Compound, Space group, Method, Result
Ta2MoMn, P4/mmm, r2SCAN meta-GGA, mean atomic volume 15.5 Å3/atom
Sn₃Cd₂S₅, C2/m, LC-ωPBE, calculated band-gap energy 4.55 eV